Calculated properties

Compound	Symmetry	Case	Functional	Calculated band gap [eV]
ordered Ga0.5Al0.5Sb	P3m1, No. 156	-1.5% isotropic strain within the (11-20) plane	PBE0	1.21